Simulation summary

| Compound | System | Functional | Result |
|---|---|---|---|
| N2 adsorbed on fluorinated bixbyite In2O3(111), with 3.4 bridging F per nm² | coverage 0.56 per nm², intact | r2SCAN+rVV10 | net Bader charge of the adsorbate 0.01 e; vacuum level shift upon adsorption -0.11 eV |
| atomic N adsorbed on Ru(0001) precovered with 1.3 cod per nm² | 1.59 nm² cell, cod: 1,5-cyclooctadiene | rev-vdW-DF2 | net Bader charge of the adsorbate -0.89 e; ΔWF on adsorption 0.01 eV; highest unscaled harmonic adsorbate frequency ω_max 541 cm^-1 |